We ran r2SCAN on Fe3Co in Cmmm and found that its high-frequency edge of the phonon DOS is 322 1/cm, its mean vibrational frequency is 233 1/cm, its Debye characteristic temperature from the first moment of the phonon spectrum is 448 K, its largest phonon band gap is 0 1/cm, its zero-point vibrational energy is 43.4 meV per atom and its mass-specific isochoric heat capacity at 298 K is 0.395 kJ/(kg K).